formula; symmetry; case; theory; result
Fe₄NiPt₃; I4/mmm; -; vdW-DF-cx; "average DOS within approximately ±0.2 eV of the Fermi level 0.630 states/eV per atom; spin polarization near the Fermi level -44.23 %; maximum local spin moment 2.765 μB"
Pd9CuSn2; P4/mmm; +1% uniaxial strain along [110]; PET-OMat-S (machine-learned potential); volume per atom 15.9 Å3/atom
Co₃Cu₄Pt; P2/m; -0.8% biaxial strain in the (001) plane; DFT (PBEsol); net magnetic moment μ 0.61 μB per atom
BIrO₃; R-3c; -; r2SCAN meta-GGA; "elastic stiffness c33 239.7 GPa; elastic stiffness c44 137.7 GPa; ν (Hill average) 0.308; polycrystalline longitudinal sound velocity 6.606 km/s; transverse elastic wave velocity in the polycrystal 3.483 km/s; ΘD (elastic) 551.5 K"